Calculated properties

Within HSE06 on r2SCAN geometries, a Zn atom (bonded to 5 O at 1.99 to 2.29 Å) in amorphous InZnO_x (In/Zn = 1/2) (quenched structure 6, no defects) (remark: such values missed their lab check; a learned potential made the glass; the sign means little, as η is near 1) is found to have a quadrupole coupling C_Q of ⁶⁷Zn of 13.1 MHz.
InAs:Cl (F-43m, [Cl] = 1.1×10²¹ cm⁻³, 6.25% of the As sublattice) (periodic array of neutral dopants, at the undoped r2SCAN+rVV10 lattice, site symmetry mm2, no spin-orbit coupling) was studied in TASK on r2SCAN geometries (remark: not checked against measurements; the host is distorted throughout the cell; one dopant per cell can't show mixed charge states), where its number of free carriers per dopant in the host's bands equals 0.00.
Within HISS, H_i at the Si3N4/GaN interface for both polarities of GaN (amorphous Si3N4 side of interface 1, 1.0 Å in, GaN Ga face (0001), bonds to 1 N when q = +1, to 1 Si when q = -1) (remark: one site in one model; a metastable level in HSE06; the defect moves or rebonds away from this site; the same calculation in HSE06 missed its lab check) is found to have a transition level above valence band of GaN (0/-1) of 1.72 eV.
A Rh_Si center in β-silicon nitride (charge -2, spin 3/2, about Cs symmetry, nucleus: Rh with 4 N at 2.00 to 2.07 Å, part of the defect and with the most spin) was studied in DD-PBE0 on HSE06 geometries, where its net spin on the atom (in its Voronoi cell) equals 2.102 electrons.
Within optB86b-vdW on r2SCAN geometries, Au migration by the vacancy mechanism in IrSi (Pnma) (on Ir's site, paired with a vacancy of Ir, axes b < a < c, rich limits set by the pure elements or spontaneous vacancies, ignoring other compounds) (remark: the same calculation in r2SCAN missed its lab check; an upper bound; diffusion in real samples may be far faster) is found to have an activation energy of diffusion with equilibrium vacancies (Ir-rich) of 4.47 eV and an activation energy of diffusion with equilibrium vacancies (Si-rich) of 3.18 eV.
An ordered monolayer of the alkene C8H8 (Si-H* + R-CH=CH2 → Si-CH2CH2R*, R = phenyl) on H-capped Si(110) (every first-layer Si bearing a single H) (4.79 × 10¹⁴ molecules/cm², 2 per cell) was studied in rev-vdW-DF2 (remark: this kind of calculation missed its lab check), where its monolayer thickness (from the uncoated surface's top atom to the molecules', not counting H) equals 6.9 Å.
Within HSE06, indium gallium zinc oxide (ZnInGaO4) (No. 160) (modeled as an ordered crystal) is found to have an on-site force constant of Zn (stiffest direction) of 10.9 eV/Å².
Within HSE06, Ir on Ga's site in beta-Ga2O3 (C2/m) (on the Ga site with 6 O neighbours at a mean 2.00 Å, net spin 1 μB at charge +1 and 0 μB at charge 0) (remark: the host also self-traps holes; such values missed their lab check) is found to have an emission width at 0 K (hole capture at charge 0) of 0.52 eV.
the reaction Al(EtCp)(CH3)2* → Al(EtCp)(CH3)* + CH3* on Al-terminated Ni2Al3(10-11) was studied in r2SCAN+rVV10//rev-vdW-DF2 (remark: this method puts whole depositions too far uphill; an adsorbate's ring lies on the surface, and has nearly left its metal), where its reaction energy (each species adsorbed separately) equals -0.11 eV.
the reaction CH3CH2OH* → CH2CH2OH* + H* on Ru(0001) precovered with 5.9 Cl per nm² (1.02 nm² cell) was studied in RPBE//rev-vdW-DF2 (remark: not checked against measurements), where its reaction energy (each species adsorbed separately) equals 0.75 eV.
SiH2I2* dissociation to SiHI2* + H* on the (10-12) face of Si-terminated NbSi2 carrying 3.9 N(CH3)2 per nm² (A = 1.53 nm²) was studied in RPBE//rev-vdW-DF2 (remark: an adsorbed state may be short-lived; it may split as it lands; the surface itself rearranges; the layer rearranges into a higher form than its reference, and a lower one may exist; only an estimate, as no saddle converged; the reactant is unbound in this method, so this means little), where its activation barrier from the adsorbed reactant equals 1.92 eV.
Within transition-state theory on r2SCAN+rVV10 with PBEsol's prefactor, a single Ti adatom at a square-microfacet (A-type) step on the Pd(111) surface (remark: this method missed its lab check on barriers; the adatom is metastable, as it's lower once it enters or rearranges the surface; the slab's magnetism may be an artefact; the prefactor is assumed, and may be tenfold off) is found to have a rate per path of descending the step by exchange (25 °C) of 1.2e+08 s⁻¹, a rate per path of descending the step by exchange (100 °C) of 9.6e+08 s⁻¹, a rate per path of descending the step by exchange (250 °C) of 1.1e+10 s⁻¹ and a rate per path of descending the step by exchange (400 °C) of 4e+10 s⁻¹.